Simulation summary

PET-MAD scaled to r2SCAN, in a cluster expansion on structures that the potential relaxed and DFT didn't run on SrMgZnSn2 (space group P4/nmm), pair: Mg Zn finished: order–disorder transition temperature from an MLIP-based cluster expansion scaled to DFT = 1880 K, antisite defect fraction x_AS(1000 K) from a DFT-scaled MLFF cluster expansion = 6.2 %, energy of ordering from an MLFF-trained cluster expansion scaled to density functional theory = 44 meV atom⁻¹